With r2SCAN+rVV10 with HSE06 band edges, we obtain for MgCu$_2$ (111) [Fd$\bar{3}$m] on Ca$_3$BN$_3$ (110) [P4/mmm] (remark: this method failed a lab check: a barrier's change between two metals on one substrate) an electron barrier of 0.339 eV and a hole barrier of 0.952 eV.
Calculations on Ag (001) in contact with Li$_3$PO$_4$ (110) (lithiophosphate structure) with r2SCAN+rVV10 with HSE06 band edges yield an electron barrier of 4.61 eV.
With r2SCAN+rVV10 with HSE06 band edges, we obtain for Ag (110) [Fm$\bar{3}$m] on KBiS$_2$ (10$\bar{1}$4) [R$\bar{3}$m] (remark: this method failed a lab check: a barrier's change between two metals on one substrate) an electron barrier of -0.00573 eV and a hole barrier of 1.70 eV.
With r2SCAN+rVV10 with HSE06 band edges, we obtain for MgAg (110) [Pm$\bar{3}$m] on SiGe (110) [F$\bar{4}$3m] (remark: this method failed a lab check: a barrier's change between two metals on one substrate) an electron barrier of 0.732 eV and a hole barrier of 0.276 eV.